{"compound": "pristine TiN(100)", "system": "reaction MoCl5 → MoCl4* + Cl* at a full inhibitor layer of octylphosphonic acid (bound by OctPO3H2 → PC8H18O3* + ½ H2; 5.0 per nm²), 1.78 nm² surface unit cell", "method": "optB88-vdW//r2SCAN+rVV10", "remark": "not checked against measurements; a product has no bond to the surface, and might desorb", "reaction energy (from the separated reactants to the adsorbed products) [eV]": -1.73}
{"compound": "bare Cu(111)", "system": "reaction [C4H7O2]* + Ru(tmm)(CO)3 → [C4H7O2]Ru(tmm)(CO)2* + CO (Ru(tmm)(CO)3 = tricarbonyl(trimethylenemethane)ruthenium) at a full inhibitor layer of butanoic acid (bound by nPrCOOH → C4H7O2* + ½ H2; 6.1 per nm²), 1.48 nm² cell, gas at 10 Pa", "method": "transition-state theory on r2SCAN+rVV10", "remark": "not checked against measurements; from a constrained structure, not a true saddle; with estimated vibrations", "log10 of the prefactor of the reaction from the adsorbed state in s⁻¹ (250 °C)": 12.6, "log10 of the rate constant of the reaction from the adsorbed state in s⁻¹ (250 °C)": -30.8}
{"compound": "a-SiO2 (4.1 OH/nm²)", "system": "dicarbonyl(cyclopentadienyl)cobalt adsorbed on a full inhibitor layer of bis(dimethylamino)dimethylsilane (bound by SiMe2(NMe2)2 + H* → SiC4H12N* + C2H7N; 2.1 per nm²), less one molecule per cell,, supercell area 1.45 nm², p_gas = 10 Pa", "method": "transition-state theory on ωB97M-V//r2SCAN+rVV10", "remark": "not checked against measurements; one patch of a glass that a learned potential made; the reference layer relaxed to a lower form; the slab has a lower form; with estimated vibrations", "log10 of the equilibrium fractional coverage by the intact molecule, ignoring reactions (250 °C)": -7.1}
{"compound": "HfO2(-111) (monoclinic, hydroxylated, terminal OH 2.3/nm², bridging OH 2.3/nm²)", "system": "reaction Ru(dmbd)(CO)3 → RuC9H10O3* (in which the surface's O-H bond parts; Ru(dmbd)(CO)3 = tricarbonyl(2,3-dimethylbutadiene)ruthenium), supercell area 1.31 nm², p_gas = 10 Pa", "method": "transition-state theory on r2SCAN+rVV10", "remark": "this method missed its lab check on sticking probabilities", "Arrhenius activation energy of the reaction from the adsorbed state (250 °C) [eV]": 0.74, "log10 of the prefactor of the reaction from the adsorbed state in s⁻¹ (250 °C)": 11.8, "log10 of the rate constant of the reaction from the adsorbed state in s⁻¹ (250 °C)": 4.7, "log10 of the reverse rate constant in s⁻¹ (250 °C)": 6.3, "log10 of the forward rate per site in s⁻¹, ignoring the reverse reaction (250 °C)": -0.2}
{"compound": "Ru(0001) with 1 ML of H in fcc hollow sites", "system": "reaction Ru(tmm)(CO)3 → Ru(CO)3* + tmm* (Ru(tmm)(CO)3 = tricarbonyl(trimethylenemethane)ruthenium), 1.01 nm² surface unit cell", "method": "optB88-vdW//r2SCAN+rVV10", "remark": "r2SCAN+rVV10 missed its lab check on barriers; the saddle may be that of another motion", "activation barrier (from the adsorbed state) [eV]": 1.65, "transition-state energy (relative to the separated reactants) [eV]": 1.08}
{"compound": "bare tungsten(110)", "system": "reaction MoO2(acac)2 → MoO(acac)2* + O* (MoO2(acac)2 = bis(acetylacetonato)dioxomolybdenum) at a full inhibitor layer of acetic acid (bound by AcOH → C2H3O2* + ½ H2; 7.4 per nm²), less one molecule per cell,, supercell area 1.48 nm², p_gas = 10 Pa", "method": "transition-state theory on rev-vdW-DF2//r2SCAN+rVV10", "remark": "not checked against measurements; from a constrained structure, not a true saddle; its electronic state is in doubt; the inhibitors move aside, over an unknown barrier; the product can fall back, so it assumes a further step that takes 1 s; with estimated vibrations", "log10 of the net rate per site in s⁻¹, ignoring competing reactions (150 °C)": -19.0, "log10 of the net rate per site in s⁻¹, ignoring competing reactions (250 °C)": -16.5, "log10 of the net rate per site in s⁻¹, ignoring competing reactions (350 °C)": -14.7}